First-principles data

- LiV2O5 (Pmn21): r2SCAN+U band gap pressure coefficient -34.2 meV/GPa, computed derivative of the band gap with respect to ln V 1.57 eV, computed V(∂Eg^dir/∂V) 1.58 eV, fractional change in magnetic moment per fractional change in volume 0.04, bulk modulus B 45.7 GPa
- copper(II) phosphate (No. 146): r²SCAN band gap pressure coefficient 10.4 meV/GPa, computed derivative of the band gap with respect to ln V -0.66 eV, computed V(∂Eg^dir/∂V) -1.21 eV, fractional change in magnetic moment per fractional change in volume 0.03, bulk modulus B 63.7 GPa
- calcium thiosilicate (No. 70): r²SCAN band gap pressure coefficient -16.6 meV/GPa, computed derivative of the band gap with respect to ln V 0.84 eV, computed V(∂Eg^dir/∂V) 0.93 eV, bulk modulus B 50.5 GPa
- Ba2MoN3 (P-1): r²SCAN band gap pressure coefficient -11.6 meV/GPa, computed derivative of the band gap with respect to ln V 0.89 eV, computed V(∂Eg^dir/∂V) 0.89 eV, bulk modulus B 76.6 GPa
- K₆SnI₈ (No. 225): r2SCAN+rVV10 band gap pressure coefficient -53.1 meV/GPa, computed derivative of the band gap with respect to ln V 0.63 eV, computed V(∂Eg^dir/∂V) 0.25 eV, bulk modulus B 11.9 GPa
- SnNTe (No. 14): r2SCAN+rVV10 band gap pressure coefficient -154 meV/GPa, computed derivative of the band gap with respect to ln V 1.43 eV, computed V(∂Eg^dir/∂V) 1.27 eV, bulk modulus B 9.3 GPa
- copper pyroarsenate (No. 12): r²SCAN band gap pressure coefficient -71.0 meV/GPa, computed derivative of the band gap with respect to ln V 4.50 eV, computed V(∂Eg^dir/∂V) 4.63 eV, fractional change in magnetic moment per fractional change in volume 0.01, bulk modulus B 63.3 GPa
- AgCrF₆ (No. 2): r2SCAN+U+rVV10 band gap pressure coefficient -19.1 meV/GPa, computed derivative of the band gap with respect to ln V 0.74 eV, computed V(∂Eg^dir/∂V) 0.48 eV, fractional change in magnetic moment per fractional change in volume -0.12, bulk modulus B 39.0 GPa
- Ba3(PO4)2 (R-3m): r²SCAN band gap pressure coefficient 47.5 meV/GPa, computed derivative of the band gap with respect to ln V -3.81 eV, computed V(∂Eg^dir/∂V) -3.95 eV, bulk modulus B 80.3 GPa
- magnesium phosphide (No. 206): r²SCAN band gap pressure coefficient -15.5 meV/GPa, computed derivative of the band gap with respect to ln V 0.96 eV, computed V(∂Eg^dir/∂V) 0.96 eV, bulk modulus B 61.8 GPa
- TiV(PO₄)₃ (No. 161): r²SCAN band gap pressure coefficient 7.4 meV/GPa, computed derivative of the band gap with respect to ln V -0.50 eV, bulk modulus B 67.3 GPa
- Ca₂Bi₂O₇ (No. 74): r²SCAN band gap pressure coefficient 38.7 meV/GPa, computed derivative of the band gap with respect to ln V -4.69 eV, computed V(∂Eg^dir/∂V) -4.66 eV, bulk modulus B 121 GPa
- Zr2FePdBi2 (I-42d): r²SCAN band gap pressure coefficient 5.5 meV/GPa, computed derivative of the band gap with respect to ln V -0.68 eV, computed V(∂Eg^dir/∂V) -1.29 eV, bulk modulus B 124 GPa
- WO(PO4) (C2/c): r2SCAN+U band gap pressure coefficient 13.7 meV/GPa, computed derivative of the band gap with respect to ln V -0.67 eV, fractional change in magnetic moment per fractional change in volume -0.03, bulk modulus B 48.9 GPa
- MgNbRuIn (No. 216): r²SCAN band gap pressure coefficient 0.9 meV/GPa, computed derivative of the band gap with respect to ln V -0.13 eV, computed V(∂Eg^dir/∂V) -1.84 eV, bulk modulus B 153 GPa
- ordered CdTe₀.₅Se₀.₅ (No. 122): r2SCAN+rVV10 band gap pressure coefficient 56.4 meV/GPa, computed derivative of the band gap with respect to ln V -2.71 eV, computed V(∂Eg^dir/∂V) -2.71 eV, bulk modulus B 48.1 GPa